Formula & Space group & observed & Method & Remark & Formation energy per atom [eV per atom] \\
\hline
Ba$_2$SiAl & R3m & - & DFT-PBEsol & - & -0.34 \\
NbTiSi4 & C2/m & - & hybrid DFT (HSE06) & - & -0.42 \\
FePdP & P4/nmm & - & DFT-PBEsol & - & -0.60 \\
Sc$_2$SiSe & R$\bar{3}$m & - & r²SCAN-L & - & -1.26 \\
δ-AuSn & P6$_3$/mmc & formation enthalpy -31 kJ/mol (nickel arsenide structure) & DFT (r2SCAN) & - & -0.13 \\
ordered Mg$_{0.5}$Cd$_{0.5}$SiP$_2$ & I$\bar{4}$ & - & PET-OMat-S (machine-learned potential) & - & -0.33 \\
TaW$_4$ & I4/mmm & - & r²SCAN+SOC & - & -0.08 \\
Cs$_2$HgGeSe$_4$ & I$\bar{4}$ & - & DFT-PBEsol & - & -0.71 \\
In4SnO8 & C2/m & - & DFT (LDA) & doubtful: it includes the strain energy of another functional's geometry & -1.88 \\
Cd3Zn2S4Te & Imm2 & - & DFT (r2SCAN) & - & -0.79 \\
ordered HgBe$_2$S$_{1.5}$Se$_{1.5}$ & P3m1 & - & hybrid DFT (HSE06) & - & -0.69 \\
ordered In$_{0.75}$Ga$_{0.125}$Al$_{0.125}$As & R3m & - & DFT-PBEsol & - & -0.22 \\